Calculated properties

At the DFT-r2SCAN level, an In atom (with a share of the trapped electrons; neighbours O at 2.05, 2.17, 2.19 and 2.40 Å; nearest metal In at 2.94 Å; 1.55 Å from the defect) at an O vacancy (charge 0; the missing O was bonded to 2 In and 1 Zn; nearest metals In at 1.5 Å, In at 1.9 Å, Zn at 2.1 Å, Zn at 3.6 Å and In at 3.6 Å) in a-In-Zn-O (cation ratio In:Zn = 2:1) (remark: not checked against measurements; a learned potential made the glass; includes a lasting rearrangement of the glass; with the core hole its sign may differ) shows an initial-state contribution to the In 1s binding energy shift from the average over In atoms in the defect-free film of 0.23 eV and an In 1s binding energy shift in the initial-state approximation, relative to the same atom without the defect of 0.29 eV.

At the DFT-r2SCAN level, an In atom (with a share of the trapped electrons; neighbours O at 2.15, 2.21 and 2.22 Å; nearest metal Ga at 2.69 Å; 3.52 Å from the defect) at interstitial H (charge -1; as a hydroxyl; nearest metals Ga at 2.6 Å, Ga at 2.6 Å, In at 2.6 Å, Ga at 2.6 Å and In at 2.7 Å) in amorphous 3:2:1 indium-gallium-zinc oxide (remark: not checked against measurements; a learned potential made the glass; it may ionize in a larger cell; metals trap two of the electrons, and in HSE06 such forms are almost never as stable as charge +1; without the cell's charged background, about 0.2 eV higher per unit of positive charge; with the core hole its sign may differ) shows an initial-state contribution to the In 1s binding energy shift from the average over In atoms in the defect-free film of 0.27 eV and an In 1s binding energy shift in the initial-state approximation, relative to the same atom without the defect of 0.14 eV.

According to DFT-r2SCAN, an In atom (bonded to 5 O; 3.36 Å from the defect) at an O vacancy with one H 2.8 Å away (charge -1; as H on metal; the missing O was bonded to 3 In; the metals nearest to the vacant site are In at 1.5 Å, In at 1.9 Å, In at 2.3 Å, In at 2.8 Å and In at 3.4 Å) in a-In-Zn-O (cation ratio In:Zn = 5:1) (remark: not checked against measurements; a learned potential made the glass; metals trap two of the electrons, and in HSE06 such forms are almost never as stable as charge +1; without the cell's charged background, about 0.2 eV higher per unit of positive charge; with the core hole its sign may differ) has an initial-state contribution to the In 1s binding energy shift from the average over In atoms in the defect-free film of 0.29 eV and an In 1s binding energy shift in the initial-state approximation, relative to the same atom without the defect of 0.21 eV.

According to DFT-r2SCAN, an In atom (bonded to 5 O; 3.99 Å from the defect) at interstitial H (charge +1; as a hydroxyl; nearest metals Zn at 2.3 Å, Zn at 2.5 Å, Zn at 2.8 Å, Ga at 3.1 Å and Zn at 3.1 Å) in amorphous 3:1:2 indium-gallium-zinc oxide (remark: not checked against measurements; a learned potential made the glass; without the cell's charged background, about 0.2 eV higher per unit of positive charge; with the core hole its sign may differ) has an initial-state contribution to the In 1s binding energy shift from the average over In atoms in the defect-free film of -0.05 eV and an In 1s binding energy shift in the initial-state approximation, relative to the same atom without the defect of 0.10 eV.

At the DFT-r2SCAN level, an In atom (bonded to 6 O; 2.48 Å from the defect) at interstitial H (charge -1; as a hydroxyl; nearest metals In at 2.5 Å, In at 2.6 Å, In at 2.7 Å, In at 2.8 Å and In at 2.9 Å) in am-In2O3 (remark: not checked against measurements; a learned potential made the glass; it may ionize in a larger cell; metals trap two of the electrons, and in HSE06 such forms are almost never as stable as charge +1; includes a lasting rearrangement of the glass; without the cell's charged background, about 0.2 eV higher per unit of positive charge; with the core hole its sign may differ) shows an initial-state contribution to the In 1s binding energy shift from the average over In atoms in the defect-free film of -0.28 eV and an In 1s binding energy shift in the initial-state approximation, relative to the same atom without the defect of 0.10 eV.

According to DFT-r2SCAN, an In atom (bonded to 6 O; to 7 O without the defect; 2.74 Å from the defect) at an O vacancy holding one H (charge +1; as H on metal; the missing O was bonded to 4 In; nearest metals In at 2.2 Å, In at 2.4 Å, In at 2.6 Å, In at 2.7 Å and Ga at 2.9 Å) in amorphous In-Ga oxide (In:Ga = 3:1) (remark: not checked against measurements; a learned potential made the glass; without the cell's charged background, about 0.2 eV higher per unit of positive charge; with the core hole its sign may differ) has an initial-state contribution to the In 1s binding energy shift from the average over In atoms in the defect-free film of -0.01 eV and an In 1s binding energy shift in the initial-state approximation, relative to the same atom without the defect of -0.14 eV.

According to DFT-r2SCAN, an In atom (neighbours O at 2.05, 2.09, 2.13, 2.15 and 2.15 Å; nearest metal Ga at 2.92 Å) in amorphous 1:3:2 indium-gallium-zinc oxide (defect-free quenched configuration #8) (remark: not checked against measurements; a learned potential made the glass) has an initial-state contribution to the In 1s binding energy shift from the average over In atoms in the defect-free film of 0.11 eV.

At the DFT-r2SCAN level, an In atom (with a share of the trapped electrons; neighbours O at 2.11, 2.14, 2.16 and 2.24 Å; nearest metal In at 2.75 Å; 4.32 Å from the defect) at interstitial H (charge -1; as a hydroxyl; nearest metals Ga at 2.5 Å, In at 2.7 Å, Ga at 2.9 Å, In at 2.9 Å and Ga at 3.1 Å) in amorphous 2:3:1 indium-gallium-zinc oxide (remark: not checked against measurements; a learned potential made the glass; metals trap two of the electrons, and in HSE06 such forms are almost never as stable as charge +1; without the cell's charged background, about 0.2 eV higher per unit of positive charge; with the core hole its sign may differ) shows an initial-state contribution to the In 1s binding energy shift from the average over In atoms in the defect-free film of 0.20 eV and an In 1s binding energy shift in the initial-state approximation, relative to the same atom without the defect of 0.05 eV.

According to DFT-r2SCAN, an In atom (bonded to 5 O; to 6 O without the defect; 1.78 Å from the defect) at an O vacancy (charge +2; the missing O was bonded to 3 In; nearest metals In at 1.8 Å, In at 2.1 Å, In at 2.5 Å, In at 3.3 Å and Ga at 3.3 Å) in a-In-Ga-O (cation ratio In:Ga = 2:1) (remark: not checked against measurements; a learned potential made the glass; includes a lasting rearrangement of the glass; without the cell's charged background, about 0.2 eV higher per unit of positive charge; with the core hole its sign may differ) has an initial-state contribution to the In 1s binding energy shift from the average over In atoms in the defect-free film of -0.18 eV and an In 1s binding energy shift in the initial-state approximation, relative to the same atom without the defect of 0.21 eV.

According to DFT-r2SCAN, an In atom (bonded to 5 O; to 6 O without the defect; 2.52 Å from the defect) at an O vacancy (charge +2; the missing O was bonded to 2 In and 2 Zn; nearest metals In at 2.1 Å, Zn at 2.4 Å, In at 2.5 Å, Zn at 2.7 Å and Zn at 2.9 Å) in amorphous In-Ga-Zn oxide (In:Ga:Zn = 5:1:3) (remark: not checked against measurements; a learned potential made the glass; includes a lasting rearrangement of the glass; without the cell's charged background, about 0.2 eV higher per unit of positive charge; with the core hole its sign may differ) has an initial-state contribution to the In 1s binding energy shift from the average over In atoms in the defect-free film of -0.09 eV and an In 1s binding energy shift in the initial-state approximation, relative to the same atom without the defect of 0.32 eV.

At the DFT-r2SCAN level, an In atom (bonded to 5 O; to 6 O without the defect; 2.34 Å from the defect) at an O vacancy (charge 0; the missing O was bonded to 2 In and 1 Ga; nearest metals Ga at 1.5 Å, In at 1.8 Å, In at 2.3 Å, Ga at 3.4 Å and Ga at 3.4 Å) in a-In-Ga-O (cation ratio In:Ga = 1:2) (remark: not checked against measurements; a learned potential made the glass; with the core hole its sign may differ) shows an initial-state contribution to the In 1s binding energy shift from the average over In atoms in the defect-free film of 0.43 eV and an In 1s binding energy shift in the initial-state approximation, relative to the same atom without the defect of 0.62 eV.

At the DFT-r2SCAN level, an In atom (bonded to 6 O; to 5 O without the defect; 3.92 Å from the defect) at an O vacancy with one H 2.3 Å away (charge -1; as H on metal; the missing O was bonded to 1 In, 2 Ga and 1 Zn; the metals nearest to the vacant site are Ga at 1.6 Å, In at 1.7 Å, Ga at 2.5 Å, Zn at 2.6 Å and In at 3.7 Å) in amorphous 1:2:1 indium-gallium-zinc oxide (remark: not checked against measurements; a learned potential made the glass; metals trap two of the electrons, and in HSE06 such forms are almost never as stable as charge +1; without the cell's charged background, about 0.2 eV higher per unit of positive charge; with the core hole its sign may differ) shows an initial-state contribution to the In 1s binding energy shift from the average over In atoms in the defect-free film of 0.09 eV and an In 1s binding energy shift in the initial-state approximation, relative to the same atom without the defect of 0.15 eV.

According to DFT-r2SCAN, an In atom (with a share of the trapped electrons; neighbours O at 2.18, 2.21 and 2.24 Å; nearest metal Ga at 2.66 Å; 1.88 Å from the defect) at an O vacancy holding one H (charge -1; as H on metal; the missing O was bonded to 1 In, 1 Ga and 1 Zn; nearest metals Ga at 1.6 Å, In at 1.9 Å, Zn at 1.9 Å, Ga at 3.2 Å and In at 3.5 Å) in amorphous InGaZnO4 quenched at 3 K/ps (remark: not checked against measurements; a learned potential made the glass; metals trap two of the electrons, and in HSE06 such forms are almost never as stable as charge +1; includes a lasting rearrangement of the glass; without the cell's charged background, about 0.2 eV higher per unit of positive charge; with the core hole its sign may differ) has an initial-state contribution to the In 1s binding energy shift from the average over In atoms in the defect-free film of 0.32 eV and an In 1s binding energy shift in the initial-state approximation, relative to the same atom without the defect of -0.02 eV.

At the DFT-r2SCAN level, an In atom (bonded to 5 O; to 6 O without the defect; 3.42 Å from the defect) at an O vacancy with two H 4.3 Å away (charge 0; as two H on metals; the missing O was bonded to 4 In; the metals nearest to the vacant site are In at 2.2 Å, In at 2.7 Å, In at 2.7 Å, In at 2.9 Å and Zn at 3.0 Å) in a-In-Zn-O (cation ratio In:Zn = 1:2) (remark: not checked against measurements; a learned potential made the glass; includes a lasting rearrangement of the glass; with the core hole its sign may differ) shows an initial-state contribution to the In 1s binding energy shift from the average over In atoms in the defect-free film of -0.08 eV and an In 1s binding energy shift in the initial-state approximation, relative to the same atom without the defect of -0.07 eV.

According to DFT-r2SCAN, an In atom (neighbours O at 2.07, 2.08, 2.08, 2.17 and 2.17 Å; nearest metal Ga at 3.08 Å) in amorphous In-Ga oxide (In:Ga = 1:1) (defect-free, quenched sample 6) (remark: not checked against measurements; a learned potential made the glass) has an initial-state contribution to the In 1s binding energy shift from the average over In atoms in the defect-free film of 0.09 eV.

According to DFT-r2SCAN, an In atom (bonded to 6 O; to 7 O without the defect; 2.25 Å from the defect) at an O vacancy holding one H (charge +1; as H on metal; the missing O was bonded to 3 In and 1 Zn; nearest metals In at 2.0 Å, Zn at 2.0 Å, In at 2.3 Å, In at 2.4 Å and Ga at 3.2 Å) in amorphous 2:1:1 indium-gallium-zinc oxide (remark: not checked against measurements; a learned potential made the glass; without the cell's charged background, about 0.2 eV higher per unit of positive charge; with the core hole its sign may differ) has an initial-state contribution to the In 1s binding energy shift from the average over In atoms in the defect-free film of 0.03 eV and an In 1s binding energy shift in the initial-state approximation, relative to the same atom without the defect of 0.40 eV.